Relaxed structures from a DFT study of Ti on In's site at the In core of the 30° Shockley partial in InP (F-43m)

They can include metastable forms and reference structures, such as a clean host or a free molecule. Learned potentials proposed many of the starting structures, and made any amorphous part.

The defect in the dipole's cell (In287P288Ti, charge +3), relaxed in r2SCAN:
576
Lattice="22.3452 -20.4671 0.9988 21.172 20.4671 -0.9253 0 0 16.707" pbc="T T T"
P 13.006 9.786 -0.398
P 27.516 9.777 -0.254
In 15.433 10.629 -0.278
In 29.91 10.644 -0.347
P 15.463 13.198 -0.263
P 17.895 6.389 -0.223
P 25.142 6.378 -0.186
In 20.311 7.229 -0.186
In 27.54 7.23 -0.24
P 20.284 9.784 -0.208
In 22.696 10.63 -0.202
P 22.699 13.185 -0.17
In 17.892 14.039 -0.184
In 25.106 14.035 -0.203
P 22.809 2.969 -0.096
In 17.968 3.837 -0.148
In 25.199 3.831 -0.113
P 17.96 16.601 -0.101
P 25.13 16.589 -0.124
In 20.389 17.469 -0.074
In 15.864 0.443 0.041
In 22.952 0.42 0.038
P 13.527 -0.479 0.142
In 20.707 -2.982 0.178
In 13.552 -3.032 0.293
In 28.025 -2.987 0.279
P 30.524 -7.244 0.408
P 32.976 -3.76 0.424
In 11.179 -6.562 0.479
In 32.943 -6.361 0.51
P 11.23 -4.049 0.491
P 8.741 -7.285 0.614
In 6.348 -3.008 0.733
In 35.424 -2.934 0.833
P 6.39 -0.446 0.865
In 4.056 0.466 0.981
P 42.927 -0.437 1.072
In 40.535 0.43 1.126
P 35.542 -0.378 1.187
P 4.406 2.999 1.237
In 6.86 3.827 1.303
P 6.92 6.384 1.422
In 35.926 3.91 1.499
P 35.969 6.449 1.546
P 9.975 -0.637 1.63
In 9.359 7.192 1.622
P 11.894 2.919 1.72
P 33.513 3.137 1.696
In 31.137 7.304 1.714
P 31.131 9.839 1.729
In 11.794 10.653 1.674
In 14.303 3.823 1.849
P 14.244 6.382 1.769
P 28.769 6.365 1.828
P 16.653 9.787 1.82
In 26.31 10.63 1.842
In 28.809 3.812 1.928
P 21.525 6.379 1.911
In 16.667 7.227 1.854
In 23.93 7.229 1.904
P 23.904 9.781 1.884
In 19.073 10.631 1.878
P 19.092 13.191 1.907
P 26.307 13.182 1.872
In 21.508 14.044 1.927
P 31.128 -0.468 1.954
P 19.186 2.977 1.963
P 26.42 2.966 1.974
In 21.593 3.826 1.984
P 21.564 16.602 2.011
In 23.978 17.467 1.99
P 24.188 -0.447 2.124
In 12.245 0.409 2.145
In 19.359 0.429 2.145
In 26.57 0.424 2.128
In 21.939 -16.617 2.233
P 16.959 -0.424 2.191
P 19.523 -17.482 2.273
P 22.004 -14.06 2.326
In 24.423 -13.213 2.337
In 21.997 -6.392 2.345
P 21.934 -3.836 2.271
In 17.107 -2.976 2.302
In 24.342 -2.999 2.29
In 33.429 0.663 2.281
In 17.207 -13.178 2.386
P 24.443 -10.652 2.372
P 17.203 -10.63 2.419
In 19.615 -9.787 2.372
In 26.864 -9.817 2.422
P 26.855 -7.251 2.397
P 19.587 -7.233 2.358
In 14.756 -6.397 2.444
P 29.231 -3.853 2.397
P 14.714 -3.843 2.407
In 31.643 -2.998 2.447
In 29.275 -6.425 2.479
In 9.963 -3.101 2.473
P 31.727 -10.695 2.57
In 12.376 -9.807 2.561
P 12.359 -7.263 2.604
P 34.164 -7.23 2.617
In 7.534 -6.436 2.712
In 36.599 -6.41 2.816
P 7.56 -3.887 2.771
In 7.819 0.426 2.799
P 36.659 -3.841 2.894
In 39.109 -3.01 2.994
P 2.962 -0.44 3.086
In 0.576 0.436 3.132
P 39.331 -0.455 3.194
In 36.951 0.397 3.256
P 8.134 2.925 3.376
P 37.097 2.967 3.536
In 10.593 3.718 3.748
P 10.584 6.303 3.733
In 34.779 7.291 3.652
In 32.374 4.011 3.814
P 32.35 6.527 3.796
In 13 7.204 3.841
P 13.006 9.781 3.781
In 29.924 10.664 3.831
In 27.555 7.23 3.924
P 27.53 9.782 3.916
In 15.431 10.627 3.899
P 15.458 13.195 3.913
P 15.529 2.971 3.975
P 30.042 2.972 3.997
In 17.952 3.819 4.035
P 17.888 6.377 3.956
P 25.154 6.378 3.987
In 20.304 7.225 3.993
P 20.285 9.783 3.969
In 22.698 10.636 3.975
P 22.713 13.195 4.006
In 17.884 14.035 3.997
In 25.124 14.053 3.974
P 22.82 2.969 4.079
In 25.211 3.827 4.063
P 17.946 16.597 4.086
P 25.187 16.613 4.052
In 20.37 17.461 4.108
P 27.727 -0.471 4.239
P 20.601 -0.435 4.22
In 15.667 0.427 4.241
In 22.992 0.421 4.216
In 30.085 0.411 4.187
P 23.127 -17.476 4.317
In 25.552 -16.615 4.331
In 18.325 -16.615 4.369
P 25.627 -14.058 4.429
In 20.803 -13.204 4.419
P 23.206 -7.246 4.441
In 18.383 -6.388 4.449
P 25.558 -3.857 4.397
P 18.325 -3.835 4.383
In 20.725 -2.987 4.356
P 13.228 -0.433 4.37
P 18.39 -14.059 4.457
In 28.053 -13.218 4.501
P 28.088 -10.653 4.521
P 20.812 -10.647 4.458
In 16.008 -9.786 4.519
In 23.228 -9.804 4.458
P 15.98 -7.239 4.515
In 25.622 -6.416 4.475
In 13.479 -2.983 4.474
In 27.968 -3.019 4.456
P 13.606 -10.643 4.614
In 30.517 -9.817 4.638
P 30.531 -7.236 4.583
P 32.989 -3.737 4.572
In 11.115 -6.351 4.665
In 32.947 -6.34 4.672
P 11.06 -3.764 4.684
P 8.735 -7.255 4.792
In 6.433 -3.001 4.902
In 35.462 -2.981 4.989
P 6.726 -0.441 4.992
In 4.28 0.425 5.127
In 33.55 0.644 5.127
P 42.875 -0.445 5.264
In 40.497 0.434 5.318
P 35.806 -0.461 5.389
P 4.44 2.979 5.404
In 6.882 3.81 5.46
In 35.962 3.916 5.638
P 6.93 6.374 5.585
P 35.983 6.454 5.721
P 33.576 3.093 5.849
In 9.363 7.194 5.79
In 11.792 10.659 5.846
P 11.843 2.885 5.928
In 31.138 7.313 5.901
P 31.133 9.847 5.912
In 14.275 3.793 6.039
P 14.23 6.359 5.952
P 28.764 6.393 6.013
In 16.656 7.215 6.031
P 16.648 9.779 5.997
In 26.31 10.621 6.012
P 19.193 2.976 6.135
In 28.806 3.844 6.059
P 21.528 6.377 6.084
In 23.934 7.226 6.074
P 23.904 9.778 6.058
In 19.069 10.626 6.055
P 19.091 13.188 6.084
P 26.301 13.173 6.052
In 21.508 14.044 6.1
P 31.47 -0.394 6.241
P 26.425 2.967 6.156
In 21.599 3.824 6.156
P 21.568 16.603 6.182
In 23.982 17.476 6.15
P 16.979 -0.433 6.288
P 24.17 -0.447 6.334
In 19.372 0.428 6.28
In 26.551 0.42 6.322
P 19.513 -17.479 6.444
In 21.93 -16.613 6.41
P 22.001 -14.057 6.502
In 24.418 -13.203 6.514
P 24.444 -10.645 6.548
P 19.584 -7.233 6.543
In 21.995 -6.395 6.527
P 14.715 -3.851 6.534
P 21.929 -3.839 6.46
In 17.106 -2.984 6.458
In 24.336 -3 6.472
In 17.219 -13.175 6.558
P 17.207 -10.628 6.603
In 19.617 -9.786 6.552
In 26.867 -9.81 6.602
P 26.863 -7.246 6.572
In 14.762 -6.402 6.601
In 29.284 -6.405 6.65
P 29.255 -3.834 6.554
In 31.665 -2.938 6.591
In 12.108 0.402 6.566
P 31.727 -10.694 6.744
In 12.378 -9.808 6.692
P 12.363 -7.266 6.692
P 34.159 -7.224 6.787
In 7.529 -6.45 6.903
In 9.929 -3.1 6.914
In 36.599 -6.425 7
P 7.53 -3.905 6.993
P 36.658 -3.858 7.084
In 39.102 -3.007 7.181
P 2.987 -0.428 7.183
In 7.679 0.444 7.224
In 0.591 0.436 7.264
P 39.33 -0.451 7.415
In 36.976 0.474 7.461
P 8.09 2.962 7.577
P 9.933 -0.628 7.739
P 37.116 3.014 7.713
In 34.776 7.312 7.814
In 10.561 3.739 7.944
In 32.359 3.938 7.92
P 10.574 6.319 7.911
P 32.369 6.471 7.961
In 12.995 7.211 8.017
P 13.003 9.789 7.956
In 29.911 10.646 8.013
P 15.559 2.976 8.149
P 17.896 6.389 8.131
In 27.541 7.235 8.102
P 20.285 9.783 8.145
P 27.516 9.782 8.097
In 15.433 10.625 8.078
In 22.697 10.63 8.15
P 15.462 13.194 8.097
In 25.107 14.033 8.15
P 30.016 3.006 8.162
In 17.97 3.837 8.207
In 25.205 3.827 8.232
P 25.145 6.377 8.166
In 20.312 7.228 8.167
P 22.7 13.185 8.184
In 17.89 14.038 8.175
P 25.13 16.587 8.23
In 30.182 0.467 8.289
P 22.812 2.967 8.259
P 17.957 16.602 8.264
In 20.388 17.468 8.286
P 20.548 -0.431 8.409
P 27.819 -0.448 8.401
In 15.867 0.443 8.396
In 22.946 0.417 8.403
P 23.132 -17.477 8.486
In 25.561 -16.619 8.491
In 20.705 -2.983 8.534
P 13.528 -0.478 8.497
In 18.356 -16.602 8.551
P 25.629 -14.061 8.596
P 18.4 -14.049 8.636
In 20.813 -13.197 8.599
P 20.822 -10.642 8.635
In 23.236 -9.798 8.636
P 23.218 -7.24 8.618
In 18.368 -6.382 8.628
In 25.633 -6.404 8.648
P 18.3 -3.828 8.564
P 25.581 -3.843 8.57
In 13.553 -3.032 8.647
In 27.995 -3.004 8.612
In 28.059 -13.232 8.669
P 28.088 -10.663 8.696
In 15.994 -9.779 8.694
P 15.96 -7.228 8.696
P 32.962 -3.756 8.741
P 13.58 -10.611 8.789
In 30.514 -9.822 8.814
P 30.524 -7.241 8.757
In 11.18 -6.561 8.834
In 32.941 -6.355 8.849
P 11.231 -4.048 8.845
P 8.742 -7.284 8.972
In 6.347 -3.008 9.086
In 35.416 -3.021 9.157
P 6.389 -0.445 9.22
In 4.055 0.466 9.338
P 42.931 -0.438 9.445
P 35.714 -0.454 9.514
In 40.542 0.432 9.505
P 4.405 3 9.592
In 6.859 3.827 9.656
In 35.995 3.944 9.814
P 6.92 6.385 9.776
In 33.56 0.682 9.949
P 35.982 6.472 9.887
P 9.975 -0.636 9.982
P 33.571 3.162 10.038
In 9.359 7.194 9.976
In 11.791 10.659 10.027
P 11.894 2.92 10.073
P 14.244 6.383 10.122
In 31.151 7.291 10.059
P 31.14 9.829 10.085
In 14.303 3.825 10.202
In 28.792 3.862 10.235
P 28.765 6.405 10.189
In 16.668 7.228 10.208
P 16.653 9.788 10.177
P 23.905 9.782 10.237
In 19.074 10.63 10.232
In 26.31 10.629 10.195
P 26.308 13.182 10.225
P 19.189 2.977 10.318
P 26.423 2.97 10.327
In 21.596 3.826 10.336
P 21.526 6.378 10.264
In 23.931 7.23 10.252
P 19.092 13.19 10.263
In 21.509 14.042 10.281
In 23.98 17.466 10.344
P 21.565 16.601 10.368
P 16.96 -0.423 10.548
P 24.196 -0.443 10.491
P 31.396 -0.43 10.474
In 12.246 0.409 10.498
In 19.36 0.429 10.505
In 26.582 0.423 10.462
P 19.527 -17.478 10.629
In 21.945 -16.615 10.589
P 21.936 -3.834 10.626
In 24.344 -2.996 10.639
P 22.006 -14.059 10.681
In 17.225 -13.168 10.732
In 24.426 -13.21 10.691
P 24.447 -10.65 10.726
In 19.62 -9.782 10.724
P 19.588 -7.23 10.711
P 26.862 -7.246 10.748
In 21.999 -6.39 10.697
P 29.251 -3.835 10.731
In 17.108 -2.976 10.658
P 17.208 -10.623 10.771
In 26.868 -9.812 10.776
In 14.758 -6.396 10.798
In 29.282 -6.409 10.826
P 14.715 -3.843 10.762
In 9.964 -3.1 10.827
In 31.675 -2.997 10.792
P 31.725 -10.693 10.924
In 12.38 -9.806 10.911
P 12.361 -7.263 10.958
P 34.155 -7.221 10.97
In 7.534 -6.433 11.066
P 7.561 -3.885 11.125
In 36.594 -6.419 11.177
In 7.821 0.427 11.152
P 36.642 -3.843 11.258
In 39.093 -3.012 11.352
P 2.963 -0.441 11.445
In 0.578 0.436 11.499
P 39.286 -0.447 11.569
In 36.935 0.485 11.633
P 8.135 2.926 11.729
P 37.102 3.022 11.898
In 34.789 7.285 12
In 10.594 3.719 12.101
In 32.33 3.961 12.143
P 10.584 6.305 12.086
P 32.368 6.481 12.142
P 13.004 9.785 12.134
In 13 7.207 12.193
In 29.926 10.665 12.179
P 15.529 2.971 12.328
P 29.997 3.016 12.343
P 17.888 6.376 12.309
P 25.151 6.386 12.342
In 20.304 7.225 12.345
In 27.547 7.243 12.281
P 20.286 9.782 12.322
P 27.528 9.793 12.276
In 15.43 10.631 12.256
In 22.699 10.635 12.328
P 15.454 13.201 12.276
In 25.126 14.051 12.327
P 22.823 2.972 12.434
In 17.952 3.82 12.388
In 25.211 3.838 12.403
P 22.715 13.193 12.36
In 17.883 14.037 12.351
P 17.939 16.601 12.44
P 25.19 16.612 12.406
In 30.124 0.487 12.518
In 20.367 17.461 12.462
P 27.787 -0.458 12.579
P 20.609 -0.433 12.581
In 15.665 0.427 12.595
In 23.002 0.424 12.574
P 23.128 -17.475 12.677
In 18.355 -16.599 12.73
In 25.554 -16.614 12.687
P 18.328 -3.834 12.739
P 25.576 -3.844 12.746
In 20.729 -2.985 12.711
P 13.227 -0.434 12.723
P 25.626 -14.057 12.785
P 18.393 -14.046 12.815
In 20.809 -13.196 12.775
P 20.816 -10.64 12.812
In 23.233 -9.797 12.811
P 23.213 -7.238 12.794
In 18.384 -6.387 12.804
In 25.63 -6.407 12.824
In 13.479 -2.983 12.828
In 27.99 -3.014 12.791
In 28.052 -13.218 12.856
P 28.086 -10.653 12.877
In 16.009 -9.788 12.872
P 15.98 -7.241 12.869
P 30.523 -7.236 12.937
P 13.605 -10.649 12.966
In 30.514 -9.818 12.992
In 11.116 -6.353 13.019
In 32.939 -6.357 13.038
P 11.061 -3.765 13.038
P 32.958 -3.748 12.951
P 8.736 -7.255 13.145
In 6.435 -3 13.255
In 35.418 -3.013 13.35
P 6.731 -0.441 13.345
In 4.287 0.425 13.481
P 42.854 -0.443 13.621
P 35.669 -0.439 13.704
In 40.474 0.439 13.685
P 4.443 2.979 13.758
In 6.884 3.811 13.814
P 6.931 6.374 13.938
In 35.988 3.936 14.023
P 35.975 6.465 14.085
In 9.364 7.194 14.144
P 33.552 3.166 14.24
In 31.141 7.305 14.238
In 11.793 10.657 14.204
In 33.525 0.687 14.259
P 11.843 2.886 14.28
P 14.231 6.359 14.304
P 16.649 9.779 14.35
P 31.134 9.838 14.256
In 14.274 3.794 14.391
In 28.788 3.86 14.438
P 21.526 6.379 14.438
P 28.763 6.4 14.373
In 16.656 7.216 14.384
In 23.931 7.229 14.429
P 23.903 9.78 14.413
In 19.07 10.626 14.407
In 26.308 10.624 14.371
P 19.093 13.187 14.434
P 26.301 13.175 14.408
P 19.193 2.977 14.489
P 26.417 2.982 14.508
In 21.597 3.827 14.508
In 21.51 14.043 14.452
P 21.571 16.602 14.531
In 23.984 17.476 14.501
P 16.977 -0.434 14.641
In 19.369 0.428 14.634
P 24.212 -0.436 14.689
P 31.318 -0.405 14.724
In 26.597 0.442 14.654
P 19.511 -17.476 14.811
In 21.932 -16.61 14.77
P 21.943 -3.83 14.813
In 17.106 -2.984 14.812
In 24.353 -2.991 14.822
P 21.999 -14.055 14.858
In 17.22 -13.171 14.919
In 24.417 -13.201 14.87
P 24.444 -10.642 14.903
In 19.619 -9.782 14.907
P 19.589 -7.228 14.897
P 26.86 -7.243 14.926
In 22.002 -6.387 14.88
P 14.714 -3.853 14.887
P 29.244 -3.837 14.913
In 12.107 0.402 14.919
P 17.206 -10.624 14.959
In 12.379 -9.813 15.047
In 26.866 -9.809 14.957
P 12.363 -7.271 15.046
In 14.762 -6.405 14.955
In 29.281 -6.414 15.01
In 31.664 -3.009 15.012
P 31.727 -10.693 15.097
P 34.158 -7.225 15.149
In 7.529 -6.449 15.254
P 7.53 -3.905 15.346
In 9.929 -3.1 15.267
In 36.592 -6.405 15.359
P 36.634 -3.83 15.452
In 39.088 -3.008 15.533
P 2.989 -0.428 15.531
In 0.595 0.436 15.61
In 7.681 0.444 15.578
P 39.257 -0.444 15.758
In 36.89 0.468 15.879
P 8.091 2.962 15.931
P 9.934 -0.628 16.093
P 37.095 3.012 16.095
In 34.76 7.297 16.191
In 10.562 3.739 16.297
P 10.575 6.319 16.265
P 32.337 6.474 16.314
In 32.311 3.944 16.358
In 12.996 7.209 16.37
P 29.985 2.862 16.515
P 15.558 2.976 16.502
Ti 30.168 0.453 16.693
P 23.135 -17.477 16.84
In 25.563 -16.618 16.844
P 20.553 -0.43 16.756
P 27.923 -0.377 16.758
In 18.341 -16.603 16.914
P 25.629 -14.061 16.949
P 18.302 -3.829 16.916
P 25.602 -3.814 16.926
P 18.394 -14.049 16.995
In 20.809 -13.195 16.955
In 28.06 -13.232 17.022
P 20.823 -10.638 16.99
In 23.239 -9.79 16.991
P 15.958 -7.233 17.05
P 23.227 -7.228 16.972
In 18.367 -6.384 16.982
In 25.645 -6.387 17.004
P 28.088 -10.664 17.05
P 13.572 -10.623 17.146
In 15.987 -9.785 17.052
In 30.515 -9.825 17.168
